First-principles data

According to vdW-DF2, Lu2FeGaC (space group P4/mmm) has a calculated band gap of 0.00 eV.